Simulation summary

Q: What does r²SCAN+U give for YCrNbO6 in Pna21, orthorhombic?
A: The maximum local magnetic moment is 1.68 Bohr magnetons, the magnetization is 0.23 T and the E(lowest non-FM order) − E(FM) is 6 meV per magnetic atom.

Task: estimate the r²SCAN+rVV10 result for In3NbS6 in I-4m2, tetragonal (remark: the magnetic order is undecided).
Answer: maximum local magnetic moment 0.28 Bohr magnetons, magnetization 0.00 T, unsigned degree of spin polarisation at E_F 0.00 % and E(lowest non-FM order) − E(FM) -2 meV per magnetic atom

Q: What does DFT-r2SCAN give for Ti6Cr6SnGe5 in P21/m, monoclinic?
A: The maximum local magnetic moment is 2.83 Bohr magnetons, the magnetization is 0.00 T and the unsigned degree of spin polarisation at E_F is 0.00 %.

Q: What does DFT-HSE06 give for KMgCoFe3O8 in P3, trigonal?
A: The maximum local magnetic moment is 3.69 Bohr magnetons, the magnetization is 0.00 T and the E(lowest non-FM order) − E(FM) is -457 meV per magnetic atom.